[r2SCAN+rVV10] Mo(C6H6)2 precursor or reactant on a dried a-SiO2 film surface with strained, exposed Si and 1.4 free OH/nm², molecular adsorption, coverage 0.69 nm⁻² (remark: one small patch, and a learned potential made the glass; the surface is metastable, as it has a lower form): min. d(Mo–Si), adsorbate Mo to surface Si = 2.96 Å, largest change in molybdenum-carbon bond length on adsorption = 0.095 Å, largest adsorption-induced change in C-C bond length = -0.015 Å
[transition-state theory on ωB97M(2)//PBE0-D3(BJ)] gas-phase reaction TeH(tBu) → TeH2 + Me2C=CH2 (remark: not checked against measurements): log10 k∞ (s⁻¹) at 200 °C = -9.7, log10 k∞ (s⁻¹) at 300 °C = -5.5, log10 k∞ (s⁻¹) at 400 °C = -2.6
[PBE0-D3(BJ)//ωB97X-D3(BJ)] gas-phase ion-pair formation e⁻ + SH(OMe) → S(OMe)⁺ + H⁻ + e⁻ (remark: not checked against measurements): thermochemical threshold at 0 K = 11.41 eV
[r2SCAN+rVV10] Hf replacing Al at the 180° (10-10) DW in wurtzite-phase AlN, zigzag IDB*, ε_xx = ε_yy = +2% with z along the polar axis, charge q = +1, 1 defect per 93 Å² of domain wall, wall displaced as a flat plane (remark: not checked against measurements; uncorrected for its images' field, which can attract the wall): activation energy of the single wall step that crosses the defect, taken in the easier direction = 2.275 eV, E_b (wall step through the defect, harder direction) = 2.313 eV, overall energy barrier for the domain wall to pass the defect, easier direction = 2.593 eV, overall energy barrier for the domain wall to pass the defect, harder direction = 2.641 eV